First-principles data

ordered Ba0.25Sr0.5Ca0.25Se (space group No. 10), neutral Se vacancy (next to 2 Ba, 1 Ca and 3 Sr), 32-atom cell
functional: r2SCAN+rVV10
calculated maximum bandgap in the neighbourhood of the Fermi energy: 2.080 eV
calculated gap between the highest occupied and lowest unoccupied levels: 0.288 eV